ZrO2 (polar orthorhombic Pca2₁) doped with Nd on 6.25% of the cation sublattice and charge-balanced by vacancies on 1.56% of O sites, (001) film at 0% biaxial strain, one quasi-random Zr30Nd2O63 cell, single domain, axis 1 the long one and 3 along the polarization as counted from fluorite; r2SCAN+rVV10; clamped-ion term e33^(0) 0.61 C/m²; internal-strain contribution to the piezoelectric constant e33 -2.33 C/m²; elastic stiffness coefficient C33, clamped-ion contribution 411 GPa
substrate-free cubic CeO2 film (Fm-3m fluorite phase, (100) orientation, 6 cation layers), with 1 × (3 O replaced by 2 N) on each face per 29 Å² cell; r2SCAN+rVV10 (remark: not checked against measurements); surface stress component parallel to the 5.43 Å lattice vector (positive = tensile) -3.12 N/m; surface stress in the in-plane direction orthogonal to the 5.43 Å edge of the surface cell (positive values tensile) -2.55 N/m; absolute shear surface stress along the 5.43 Å lattice vector 0.00 N/m
vanadium aluminium carbide in P63/mmc, #194, MAX-phase structure, in shear on (0001) along [1-100], other stresses relaxed; r2SCAN; strain along the plane normal under 1.4% shear 0.0 %; strain along the plane normal under 3.5% shear 0.1 %; strain along the plane normal under 7% shear 0.6 %; strain along the plane normal under 8.8% shear 0.9 %; strain along the plane normal under 10.5% shear 1.3 %; strain along the plane normal under 12.2% shear 1.6 %
reactant complex of the gas-phase oxidative addition Ir(EtCp) + Cl2 → Ir(EtCp)Cl2, triplet; r2SCAN-D4//ωB97X-D3(BJ) (remark: not checked against measurements; strong spin-orbit coupling is left out); 298 K enthalpy referenced to the isolated reactants -23.7 kJ/mol